Computed values

r2SCAN+rVV10 predicts that the band of the antisymmetric C-H stretch of CH3 bonded to three Ru (6 modes per cell) at the reacting site after the step AlMe2* → AlMe* + Me* (earlier: AlMe3 monomer dissociates at its bond to Me) on clean Ru(0001) surface (1.0 nm² cell) (remark: one Me had left the Al atom beforehand, which the equation doesn't show; the product may have lower forms) has an average bond length for the stretching mode of 1.116 Å and a Cartesian IFC between the bonded atoms in the bond direction of 24.8 eV/Å².
harmonic transition-state theory on r2SCAN+rVV10//rev-vdW-DF2 predicts that the step in which adsorbed H2O and adsorbed F react to give adsorbed HF and adsorbed OH on Rh(100) (remark: the same calculation in rev-vdW-DF2 missed its lab check on barriers; a lower minimum lies just before the saddle; no saddle was found on the path) has a log10 of the forward rate constant in site⁻¹ s⁻¹ at 200 °C and unit coverages of 11.4, a log10 of the forward rate constant in site⁻¹ s⁻¹ at 300 °C and unit coverages of 11.8 and a log10 of the forward rate constant in site⁻¹ s⁻¹ at 400 °C and unit coverages of 12.2.
r2SCAN+rVV10 gives the etch step (*O)Si(OH)3 + H2O(g) + H2O(g) → *OH + H2O(g) + Si(OH)4(g) (H2O breaking the last Si-O back bond, with a second H2O as the proton's relay; once the site has reacted with 2 H2O) on amorphous SiO2 with 1.4 free OH per nm² (at the Si that starts bonded to O at 1.62, O at 1.62, O at 1.63 and O at 1.64 Å, whose 1.64 Å bond breaks, 1.45 nm² cell) (remark: one patch of a glass that a learned potential made; one site of one small amorphous model; the surface is metastable, as it has a lower form) a zero-point contribution to the activation barrier measured from the adsorbed reactant of -0.06 eV, a zero-point correction to the barrier measured from the separated reactants of 0.18 eV, a ZPE correction to the coadsorption energy of both molecules before reaction of 0.25 eV and a ZPE(separated products) − ZPE(separated reactants) of 0.01 eV.
optB88-vdW//rev-vdW-DF2 gives Si2H6(ads) → SiH3SiH2(ads) + H(ads) on Mo(321) at a Si precoverage of 5.4 nm⁻² (1.11 nm² cell) (remark: not checked against measurements; an adsorbate has partly split; it may split as it lands; a bond is so stretched that an adsorbate may be little more than its pieces) a ΔrE for separately adsorbed species of -0.68 eV.
LAK on r2SCAN geometries gives Ca-substituted InAs (F-43m, 1.56% Ca occupancy on the In site, 2.8×10²⁰ cm⁻³) (periodic array of neutral dopants, at the undoped r2SCAN+rVV10 lattice, no spin-orbit coupling) (remark: not checked against measurements) a rigid-band Fermi energy measured downward from the valence band edge of the dopant-free host at matched hole density of 0.111 eV and a DOS at the Fermi level in the rigid-band approximation (undoped host, same hole density) of 3.8e+21 per eV per cm³.
RPBE ΔSCF on r2SCAN+rVV10 geometries predicts that an F atom (bonded to C, and to Ti of the surface) of intact adsorbed CF3 on clean C54-TiSi2(001) (coverage 0.64 per nm²) (remark: its lab check passed, but had no case like this; the thin slab distorts; the surface is metastable, as it has a lower form) has a F 1s core-level binding energy relative to EF (calibrated against one experimental peak) of 687.11 eV.
harmonic transition-state theory on r2SCAN+rVV10//rev-vdW-DF2 gives the reaction HfCp2Cl2* + H* → HfCpCl2* + CpH* on Hf/N-terminated HfN(100) (remark: the same calculation in rev-vdW-DF2 missed its lab check on barriers; a lower minimum lies just before the saddle; only an estimate, as no saddle converged) a log10 of the forward rate constant in site⁻¹ s⁻¹ at 200 °C and unit coverages of -0.2, a log10 of the forward rate constant in site⁻¹ s⁻¹ at 300 °C and unit coverages of 1.9 and a log10 of the forward rate constant in site⁻¹ s⁻¹ at 400 °C and unit coverages of 3.4.
ωB97X-D3(BJ) gives the gas-phase abstraction Nb(CH3)3Cl2 + NH2 → Nb(CH2)(CH3)2Cl2 + NH3 (remark: a species has a lower, rearranged form) a Hirshfeld stockholder charge on the first product's niobium atom of 0.76 e.
DD-PBE0 on HSE06 geometries gives a pair made of Si at the Hf position and Si at the Hf position in ferroelectric orthorhombic HfO2 (charge -1, spin 1/2, about C1 symmetry, nucleus: Hf with 7 O at 2.05 to 2.68 Å, 3.24 Å from the atom with the most spin) (remark: this charge is never the stable one; the electron may be partly the host's own) a Voronoi spin population of the atom of 0.006 electrons.
RPBE on rescaled rev-vdW-DF2 geometries predicts that Pd substituting for one Zr atom at a depth of 4.6 Å in Si-terminated ZrSi2(021) (axes c < a < b) (remark: the same calculation in rev-vdW-DF2 missed its lab check on pure metals) has a reaction energy ΔE for host + Pd(s) → Pd-substituted host + Zr(s) of 2.76 eV.
r2SCAN predicts that an Ni atom inserted into amorphous LaAlO3 (mean over cells' lowest sites) (remark: not checked against measurements; a learned potential made the glass; charge or spin leaves the guest in some cells) has a (0/−1) charge transition level above the VBM of 3.88 eV.
HSE06 predicts that a pair made of Ge at the Y position and Hf at the Y position in cubic Y2O3 (charge -1, spin 1/2, on the Y site with 6 O at a mean 2.28 Å and the Y site with 6 O at a mean 2.28 Å, about C1 symmetry) has a spin population summed over all Ge atoms of 0.54 electrons, a spin population summed over all Hf atoms of 0.00 electrons, a spin population summed over all O atoms of 0.29 electrons and a spin population summed over all Y atoms of 0.17 electrons.
r2SCAN on HSE06 geometries gives a pair made of Al at the Si position and Mg at the Si position in 4H-SiC (4H polytype, charge -1, spin 1, on the hexagonal site of Si and the quasi-cubic site of Si, about Cs symmetry, nucleus: C with 2 Si at 1.82 to 1.83 Å, 1 Al at 1.96 Å and 1 Mg at 2.13 Å, with the most spin) a Voronoi spin population of the atom of 0.560 electrons.
r2SCAN ΔSCF on HSE06 geometries gives an O atom (bonded to 3 Al at 1.79 to 1.99 Å; 2.6 Å from the defect's centre; 1.6 Å into the amorphous Al2O3 from the interface at the N face (000-1) of GaN) at interstitial H (charge -1; 3.2 Å into the amorphous Al2O3 from the interface at the N face (000-1) of GaN) in a stack of Al2O3/GaN(0001) interface (remark: atoms' shifts narrowly missed their lab check; one small model of the interface; the glass has partly ordered; includes a wider rearrangement of the stack) an O 1s binding energy shift relative to the average inside the defect-free amorphous Al2O3 of -0.89 eV.
r2SCAN on HSE06 geometries predicts that Zn on La's site in hexagonal La2O3 (P-3m1) (charge +2, spin 3/2, about C3v symmetry, nucleus: O with 5 La at 2.69 to 2.77 Å and 3 O at 2.95 to 3.08 Å, with the most spin, mean of 3 alike) (remark: a lower, rearranged state exists; the ground state is unsure) has an electric quadrupole interaction constant eQV_zz/h of O-17 of -14.1 MHz and a Voronoi spin population of the atom of 0.788 electrons.
r2SCAN+rVV10 gives a loss peak (mostly the O-H stretch of OH bonded to Ga and In; the higher in wavenumber of 2 such) in the infrared difference spectrum (after less before, reacting groups only, field normal to the surface, 20 cm-1 line width) of the step O-H* + O-AlCl2* → (O)2AlCl* + HCl (earlier: AlCl3 monomer binds at O-H and loses Cl as HCl) on amorphous InGaZnO4 with 6.9 OH per nm² (1.2 nm² cell) (remark: not checked against measurements; one small patch, and a learned potential made the glass; other bonds also changed, which the equation doesn't show; the product may have lower forms) a lost infrared intensity, normalised to one cell and quoted for a single line of matching height of 27 km/mol.
HSE06 gives a pair made of a substitutional Au impurity and Mn in an interstitial position in diamond cubic Si (Fd-3m, No. 227) (charge 0, spin 2, about Cs symmetry, nucleus: Si with 3 Si at 2.33 to 2.38 Å, 1 Au at 2.47 Å and 1 Mn at 2.73 Å, 2.73 Å from the atom with the most spin, mean of 2 alike) (remark: sensitive to the k-mesh; the isotropic part lacks core polarization) an A_iso(²⁹Si) of 19.6 MHz and a ²⁹Si dipolar hyperfine coupling T (A∥ = a_iso + 2T) of 4.73 MHz.
r2SCAN gives the 13 O atoms (those within 4 Å of the defect) at an O vacancy holding one H (charge +1; as H on metal; the missing O was bonded to 3 In and 1 Ga; nearest metals Ga at 1.9 Å, In at 2.3 Å, In at 2.6 Å, In at 2.7 Å and Ga at 3.6 Å) in amorphous In-Ga oxide (In:Ga = 1:1) (remark: not checked against measurements; a learned potential made the glass; without the cell's charged background, about 0.2 eV higher per unit of positive charge) a mean initial-state O 1s core-level shift (CLS) in binding energy vs. the same atoms without the defect of 0.18 eV.
rev-vdW-DF2 predicts that the SiH3Cl* → SiH3* + Cl* elementary reaction on Si-terminated CoSi2 ((111) facet) with 4.0 cyclopentadienyl groups per nm² preadsorbed (1.49 nm² cell) (remark: the layer has a lower arrangement that the search missed; a structure isn't fully relaxed; a lower path, on which other bonds change too, may exist; the barrier may be too low, as DFT didn't follow the whole path) has a silicon-chlorine distance in the activated complex (bond being broken) of 3.64 Å, a magnitude of the imaginary vibrational wavenumber at the saddle point, slab kept rigid of 61 cm⁻¹, a transition-state net Bader charge of the adsorbate of -0.69 e and a zero-point energy contribution to the forward activation barrier of -0.11 eV.
r2SCAN+rVV10 predicts that a suspended 6-cation-layer-thick TiO2 membrane cut parallel to the (101) plane of anatase (I41/amd) (2×1 cell, bare, doped with 1 Sr for Ti and 1 O vacancy per 39 Å² cell, dopants in the second cation layer) (remark: this method missed its lab check) has an E_seg, energy with the dopant at the segregated site minus that with it at the film center of -0.470 eV per Sr.
ωB97M-V/SMD//B3LYP-D4 gives TS1 (Si(GeH3)(OH)2-GeH3 + HF, Si–Ge cleavage, SiGe cluster model, aq.) (6 further explicit waters, etchant at 1 mol/L, associative path; at this point: Si-F forms) a Wiberg bond index (WBI) for the Si-Ge bond to the departing group of 0.92, a q_IAO(central Si) of 1.15 e, an IAO charge q(Ge) of the leaving atom of 0.17 e and a bond order (Wiberg) of the nascent Si–F bond of 0.14.
ωB97X-D3(BJ) gives the product complex for the gas-phase abstraction reaction SiH3N(CH3)2 + O → SiH3N(CH2)(CH3) + OH (triplet) a scissile C–H bond distance of 2.03 Å, a MBO(C–H) for the bond broken during the reaction of 0.16, a distance between the O and H atoms that become bonded in the reaction of 1.00 Å and an O–H Mayer BO (bond made in the reaction) of 0.92.
RPBE//rev-vdW-DF2 gives Rh adatom on Si-terminated RhSi(011) (MnP type, b < a < c setting) with 2.5 Cl nm⁻² preadsorbed (1.58 nm² cell) (remark: the same calculation in rev-vdW-DF2 missed its lab check on clean surfaces) a formation energy with respect to Rh(s) of 0.48 eV and a change in adsorbate binding energy from the clean surface (positive = weakened, negative = strengthened) of -0.06 eV.
RPBE//r2SCAN+rVV10 gives initially bare Ir(100), after adsorbing 13.6 I per nm² (1.18 nm² cell) (remark: a rebuilt layer, which a real surface needn't reach; r2SCAN+rVV10 missed its lab check on level shifts) a work function (WF) of 5.47 eV and a work function change relative to the unmodified surface of 0.07 eV.
detailed balance with unit sticking on RPBE//rev-vdW-DF2 gives Al(CH2CHCH2)I2 adsorbed on the (10-11) facet of Ni2Al3 with Al as the terminating layer (remark: the same calculation in rev-vdW-DF2 missed its lab check on binding energies) a log10 of the desorption rate constant in s⁻¹ at 200 °C of -1.2, a log10 of the desorption rate constant in s⁻¹ at 300 °C of 2.4 and a log10 of the desorption rate constant in s⁻¹ at 400 °C of 4.9.
r2SCAN ΔSCF gives Al on Zr's site next to La on Zr's site in monoclinic ZrO2 (P21/c) (charge -2, atom: O with 1 Al at 1.84 Å, 1 Zr at 2.07 Å and 1 La at 2.32 Å, 1.8 Å from the defect) (remark: such values missed their lab check) an O 1s core-level shift relative to the same site in the perfect crystal of -0.89 eV, an O 1s binding energy minus its site-averaged value in the defect-free lattice of -1.11 eV, an O 1s initial-state CLS vs. the equivalent site in defect-free bulk of -1.08 eV and a final-state contribution to the O 1s core-level shift relative to the same site in the perfect crystal of 0.19 eV.
HSE06 ΔSCF on r2SCAN+rVV10 geometries predicts that a C atom (in C2H5; bonded to 2 H and C, and to Ge of the surface; one of 2 alike) of the adsorbed product of the step ZnEt* → Zn* + Et* (earlier: ZnEt2 dissociates at its bond to Et) on p(2×2) asymmetric-dimer reconstruction of clean Ge(100) (coverage 0.78 per nm²) (remark: its lab check passed, but had no case like this; the product may have lower forms) has a C 1s BE (vs. E_vac of the adsorbate-free surface, one-point calibration to experiment) of 288.72 eV.
r2SCAN predicts that a Ga atom (bonded to 4 O; to 5 O without the defect; 2.28 Å from the defect) at an O vacancy (charge +2; the missing O was bonded to 2 Ga and 1 Zn; nearest metals Ga at 2.3 Å, Zn at 2.3 Å, Ga at 2.4 Å, Ga at 3.1 Å and Ga at 3.4 Å) in amorphous Ga-Zn oxide (Ga:Zn = 2:1) (remark: such values missed their lab check; a learned potential made the glass) has a ⁷¹Ga quadrupolar coupling constant C_Q of -19.7 MHz and a quadrupolar asymmetry parameter ηQ of 0.75.
DD-PBE0 on HSE06 geometries predicts that Sn on C's site next to a vacancy of C in C (Fd-3m) (charge 0, spin 1, about D3d symmetry) has a spin population summed over all C atoms of 1.99 electrons and a spin population summed over all Sn atoms of 0.01 electrons.
PBEsol gives the anatase polymorph of TiO2 with 1 Mg and 1 W incorporated substitutionally at Ti sites for every 16 formula units (lowest arrangement found, stress-free) (remark: the same calculation in r2SCAN+rVV10 missed its lab check; these methods wrongly put other TiO2 phases below rutile) a ΔE vs. rutile of -28.6 meV per formula unit.
r2SCAN gives a pair made of F at the O position and H in an interstitial position in zircon-type ZrSiO4 (charge 0, C1 symmetry, local vibrational mode: the 2nd highest of 4, a bend or wag of H across its bond to Si) a harmonic wavenumber ν̃ of 1371 cm⁻¹ and a harmonic vibrational wavenumber after ¹⁶O → ¹⁸O isotopic substitution of one O atom near the defect of 1370 cm⁻¹.
r2SCAN+rVV10 predicts that a slab model of the antipolar orthorhombic Pbca Hf0.5Zr0.5O2 (211) surface (free-standing, 5 cation layers) (indexed on a 10.0 × 5.2 × 5.1 Å cell, Hf and Zr in alternate planes, with 4 × (O replaced by NH) on each face per 90 Å² cell) (remark: not checked against measurements) has a diagonal component of the surface stress tensor along the 7.29 Å cell edge (tension positive) of 3.17 N/m, a τ⊥ (surface stress normal to the 7.29 Å cell edge, tension positive) of 3.03 N/m and a shear surface stress along the 7.29 Å cell edge (absolute value) of 0.16 N/m.